| formula | symmetry | case | functional | remark | result |
|---|---|---|---|---|---|
| niobium phosphide (NbP) | I41md | free-standing 0.67 nm thick (100) film, 4-monolayer film, J ∥ [010], 300 K | RPBE on rescaled r²SCAN geometries | not checked against measurements | ballistic conductance per width (Fermi level shifted by -0.2 eV) 3.96 G₀/nm; ballistic conductance per width (Fermi level shifted by -0.1 eV) 3.52 G₀/nm; ballistic conductance per width (Fermi level shifted by +0.1 eV) 4.46 G₀/nm; ballistic conductance per width (Fermi level shifted by +0.2 eV) 3.28 G₀/nm |
| near-interfacial H_i defect in an a-HfO2/a-InGaZnO4 stack | - | 1.0 Å from interface 1 in a-InGaZnO4, bonded to 1 O for q = +1 and to 1 In + 1 Zn for q = -1, E_F at the VBM of a-InGaZnO4, relative to H2 molecules | HSE06 | one site in one model; not checked against measurements | formation energy (charge +1) -3.23 eV; formation energy (charge -1) 3.59 eV |
| [Au(C2H8NO)(OH)(H2O)2]3+ in water | - | square planar, singlet, ligand bound by 1 amine N, protonated at alcohol O ×2; ligand, in any protonation state: ethanolamine | ωB97M-V/SMD//B3LYP-D4 with no outer waters | a structure keeps a stray imaginary mode | Wiberg bond order from Au to the ligand's amine N 0.54; Wiberg bond order from Au to hydroxide 0.52; lowest Wiberg bond order from Au to water 0.30; highest Wiberg bond order from Au to water 0.32 |
| amorphous In-Ga-Zn oxide (In:Ga:Zn = 1:1:4) | - | Zn atom (neighbours O at 1.91, 1.99, 2.19, 2.22 and 2.39 Å; H at 2.02 Å; nearest metal Ga at 2.83 Å; 2.02 Å from the defect) at interstitial H (charge 0; as H on metal; nearest metals Zn at 1.7 Å, Zn at 2.0 Å, Zn at 3.0 Å, Zn at 3.2 Å and In at 3.3 Å) | LAK on r²SCAN geometries | a learned potential made the glass; the structure isn't a minimum in HSE06; the isotropic part lacks core polarization; this form is never the stable one in HSE06 | isotropic ⁶⁷Zn hyperfine coupling -31.0 MHz; principal ⁶⁷Zn hyperfine value (smallest in size) -24.6 MHz; principal ⁶⁷Zn hyperfine value (middle in size) -29.7 MHz; principal ⁶⁷Zn hyperfine value (largest in size) -38.7 MHz |
| V_C near the interface of 4H-SiC with SiO2 on both polar c-plane faces | - | interface 2: SiO2 on the (000-1) C-polar face of 4H-SiC, site 3.1 Å into the 4H-SiC, 4 Si neighbours | HSE06 | one site in one model | net spin moment (charge state -2) 0.00 μB; shortest distance across the vacancy, Si-Si (charge state -2) 2.65 Å |
| titanium trialuminide (TiAl3) | I4/mmm | F trapped at a vacancy of Al, lowest-energy Al site, F coordinated by 2 Ti and 2 Al | RPBE on rescaled r²SCAN geometries | not checked against measurements | binding energy of interstitial F to the vacancy (positive if they attract, without zero-point energy) 1.72 eV; binding energy of interstitial F to the vacancy (positive if they attract, with zero-point energy from r2SCAN) 1.74 eV |
| Ta2N | P-31m | dissolved Cu, rich limits set by the pure elements or spontaneous vacancies, ignoring other compounds | PBEsol on r²SCAN geometries | the same calculation in r2SCAN missed its lab check | equilibrium activation energy of diffusion by Ta vacancies, from its most stable site (Ta-rich) 5.92 eV; equilibrium activation energy of diffusion by Ta vacancies, from its most stable site (N-rich) 4.33 eV |
| the gas-phase dissociative electron attachment e⁻ + WF5(OiPr) → WF4(OiPr) + F⁻ | - | - | ωB97M-V//ωB97X-D3(BJ) | not checked against measurements | thermochemical threshold energy at 0 K 1.52 eV |
| gaseous GaF(OH)2 | - | name: fluorodihydroxogallium | ωB97M-V//ωB97X-D3(BJ) | - | change in the cation's energy on relaxing from the neutral's geometry -0.75 eV; change in the anion's energy on relaxing from the neutral's geometry -0.88 eV |
| wurtzite AlN | P63mc | C on N's site next to a vacancy of N, in its lowest form at each charge | HSE06 | not checked against measurements | relaxation volume (charge +1, Fermi level at the valence band top) 6.2 Å³; relaxation volume (charge +1, Fermi level at the conduction band bottom) 13.2 Å³; slope of the formation energy with tensile biaxial strain in the (001) plane (charge +1, Fermi level at the valence band top) -95 meV/%; slope of the formation energy with tensile strain under uniaxial stress along [100] (charge +1, Fermi level at the valence band top, minimum over orientations) -38 meV/%; slope of the formation energy with tensile strain under uniaxial stress along [100] (charge +1, Fermi level at the valence band top, maximum over orientations) -25 meV/% |
| elementary step CH3C(CH2)N* + * → CH3C(CH)N* + H* on Mo3Si(110) with Si termination | - | - | harmonic transition-state theory on r²SCAN+rVV10//rev-vdW-DF2 | the same calculation in rev-vdW-DF2 missed its lab check on barriers | log10 of the forward rate constant in s⁻¹ (200 °C) 4.2; log10 of the forward rate constant in s⁻¹ (300 °C) 5.8; log10 of the forward rate constant in s⁻¹ (400 °C) 6.9; log10 of the backward rate constant in s⁻¹ (300 °C, per site at unit coverages) 5.7 |
| gas-phase dissociation AsHPh → AsPh + H | - | - | ωB97M-V//ωB97X-D3(BJ) | not checked against measurements | bond dissociation energy at 0 K 2.90 eV |
| wurtzite zinc oxide | - | As substituting for Zn (As_Zn), charge +2, spin 1/2, about C3v symmetry, nucleus: O with 1 As at 1.79 Å and 3 Zn at 2.16 Å, 1.79 Å from the atom with the most spin | r²SCAN on HSE06 geometries | this charge is never the stable one; in a test radical the isotropic part was over 25% off the all-electron value | isotropic ¹⁷O hyperfine coupling a -73.3 MHz; axial ¹⁷O hyperfine coupling b (A∥ = a + 2b) -9.88 MHz |
| In-Zn-O in the amorphous phase (In:Zn at. ratio 1:5) | - | O atom (bonded to 1 In and 3 Zn; 2.34 Å from the defect) at interstitial H (charge -1; as a hydroxyl; nearest metals Zn at 2.4 Å, Zn at 2.5 Å, Zn at 2.5 Å, Zn at 2.5 Å and Zn at 2.6 Å) | HSE06 on r²SCAN geometries | such values missed their lab check; a learned potential made the glass; it may ionize in a larger cell; metals trap two of the electrons, and in HSE06 such forms are almost never as stable as charge +1 | quadrupole coupling C_Q of ¹⁷O 2.43 MHz |
| a free-standing (110) film of 2 cation layers cut from tetragonal (P42/nmc) ZrO2 | - | indexed on a 3.6 × 3.6 × 5.2 Å cell, bare, held to its symmetry | r²SCAN+rVV10 | not checked against measurements; keeps its phase only while its symmetry is held | mean bond length in cation layer 1 (counted from the surface, mean of both faces) 2.066 Å |
| gaseous WSCl | - | name: chlorosulfidotungsten | ωB97M-V//ωB97X-D3(BJ) | a ground state's spin is unsure | W 6s share of the extra electron's orbital in the relaxed anion 56 %; W 5d share of the extra electron's orbital in the relaxed anion 42 %; root-mean-square radius of the extra electron's orbital in the relaxed anion 1.8 Å |
| loss of the cyclo-CH2CHCHCHCHCH ligand from Ru(cyclo-CH2CHCHCHCHCH)(CO)3* to the Ru(10-11) surface, leaving Ru(CO)3* | - | - | harmonic transition-state theory on optB88-vdW//rev-vdW-DF2 | the same calculation in rev-vdW-DF2 missed its lab check on barriers; the barrier may be too low, as DFT didn't follow the whole path | log10 of the forward rate constant in s⁻¹ (200 °C) 12.5; log10 of the forward rate constant in s⁻¹ (300 °C) 12.7; log10 of the forward rate constant in s⁻¹ (400 °C) 12.9 |
| gas-phase dissociative electron attachment e⁻ + P(tBu) → P + tBu⁻ | - | - | ωB97M-V//ωB97X-D3(BJ) | not checked against measurements | thermochemical threshold energy at 0 K 2.57 eV |
| amorphous mixed oxide of indium, gallium and zinc in the atomic proportions 3:1:2 | - | O atom (bonded to 3 In and 1 Zn; 2.90 Å from the defect) at interstitial H (charge -1; as a hydroxyl; nearest metals Zn at 2.4 Å, Zn at 2.4 Å, Zn at 2.6 Å, In at 2.6 Å and In at 2.7 Å) | HSE06 on r²SCAN geometries | such values missed their lab check; a learned potential made the glass; it may ionize in a larger cell; metals trap two of the electrons, and in HSE06 such forms are almost never as stable as charge +1 | quadrupole coupling C_Q of ¹⁷O -0.97 MHz |
| aqueous transformation of the reactants HCl and Y(OH)2(OHf(OH)3)(H2O) into the products HfCl(OH)3 and Y(OH)3(H2O) | - | pure water as a continuum only, non-dissociated solutes at 1 mol/L | ωB97M-V/SMD//B3LYP-D4 | checked against only a few measurements | Gibbs energy of reaction at 25 °C -31.3 kJ/mol; electronic energy of reaction -11.3 kJ/mol |
| intermediate in the aqueous cleavage of the Ge-H bond of GeH(GeH3)2-H (a cluster model of germanium) by OH⁻ with N(CH3)4⁺ | - | 3 further explicit waters, etchant at 1 mol/L, its parts already together, direct path with no adduct; at this point: with the bond broken and a new group on the center | B3LYP-D4/C-PCM | - | Ge-H distance (bond to the leaving group) 3.533 Å; Ge-O distance (new bond) 1.830 Å; angle between the new bond and the bond to the leaving group 39 degrees |
| gas-phase reaction ZrCl3(NHEt) → ZrCl3(NH2) + C2H4 | - | - | transition-state theory on ωB97M-V//PBE0-D3(BJ) | not checked against measurements | log10 of the high-pressure rate constant in s⁻¹ (200 °C) -20.8; log10 of the high-pressure rate constant in s⁻¹ (300 °C) -14.8; log10 of the high-pressure rate constant in s⁻¹ (400 °C) -10.5 |
| antiparallel bilayer of WSi2N4 on MoSi2N4 in AbBcBbA CbBaBbC stacking | - | stacking listed bottom to top, anions in uppercase, layers strained to a common in-plane lattice constant | HSE06-D3(BJ) on r²SCAN+rVV10 geometries | not checked against measurements; sensitive to the layer spacing, which this method didn't relax | energy relative to AbBcBbA BaAcAaB stacking 59.81 meV per unit cell |
| bare Cu(111) slab | - | bis(cyclopentadienyl)ruthenium adsorbed on a full inhibitor layer of ethanol (bound by EtOH → C2H5O* + ½ H2; 4.7 per nm²), less one molecule per cell,, 1.48 nm² supercell | rev-vdW-DF2//r²SCAN+rVV10 | not checked against measurements | molecular adsorption energy (negative if bound) -0.48 eV |
| N2_i molecule in a-In-Ga-Zn-O at an In:Ga:Zn atomic ratio of 1:3:2 | - | void-adjacent site average, E_F = E_CBM, vs. N2(g) | HISS | a learned potential made the glass; not checked against measurements; without dispersion | formation energy (charge 0) 1.19 eV |
| reaction CHF=CH(g) → C2HF(g) + H(g) | - | parent molecule: 2-fluorovinyl radical | PBE0-D3(BJ)//ωB97X-D3(BJ) | not checked against measurements | bond dissociation energy at 0 K 2.17 eV |
| amorphous InGaZnO4 | - | Ga atom (neighbours O at 1.80, 1.88 and 1.90 Å; H at 1.58 Å; nearest metal Zn at 3.23 Å; 1.58 Å from the defect) at an O vacancy holding one H (charge -1; as H on metal; the missing O was bonded to 2 Ga and 1 Zn; nearest metals Zn at 1.6 Å, Ga at 1.8 Å, Ga at 1.9 Å, Zn at 3.2 Å and In at 3.3 Å) | LAK ΔSCF on r²SCAN geometries | not checked against measurements; a learned potential made the glass; it may ionize in a larger cell; metals trap two of the electrons, and in HSE06 such forms are almost never as stable as charge +1; without the cell's charged background, about 0.2 eV higher per unit of positive charge | core-level Ga 2p binding-energy shift (relative to its element's mean in the defect-free film) -0.14 eV |
| gaseous BCl2(NCO) | - | name: dichloro(isocyanato)borane | ωB97X-D3(BJ) | - | zero-point energy 0.564 eV; lowest harmonic wavenumber 64 cm-1; highest harmonic wavenumber 2378 cm-1 |
| amorphous SiO2 slab terminated with OH at an areal density of 4.1 nm⁻² | - | etch step (*O)2Si(OH)2 + H2O(g) → (*O)Si(OH)3 + *OH (H2O breaking the Si-O back bond; once the site has reacted with 1 H2O), initial coordination shell of the reacting Si: 4 O at 1.61, 1.63, 1.63 and 1.63 Å, scissile bond 1.63 Å, supercell area 1.45 nm² | HSE06-D3(BJ)//r²SCAN+rVV10 | one patch of a glass that a learned potential made; one site of one small amorphous model; the surface is metastable, as it has a lower form | calculated gap of the thin slab with its surface states (before the step) 7.39 eV; highest occupied level of the slab (before the step, relative to vacuum) -9.02 eV; lowest unoccupied level of the slab (before the step, relative to vacuum) -1.63 eV; calculated gap of the thin slab with its surface states (with the products adsorbed) 7.46 eV |
| MoOI* → MoI* + O* on Mo(321) | - | - | optB88-vdW//rev-vdW-DF2 | the same calculation in rev-vdW-DF2 missed its lab check | activation barrier from the adsorbed reactant 0.64 eV |
| scandium trialuminide (Al3Sc) | Pm-3m | vacancy-mediated Co diffusion, substitutional on the Al site, paired with V_Al | PBEsol on r²SCAN geometries | not checked against measurements | solute-vacancy binding energy (positive if they attract) -0.10 eV |
| [CrO2F(OH)] dissolved in water | - | tetrahedrally coordinated, S = 0 state | B3LYP-D4/C-PCM with no outer waters | - | bond length from Cr to F 1.740 Å; bond length from Cr to oxo 1.559 Å; bond length from Cr to hydroxide 1.725 Å |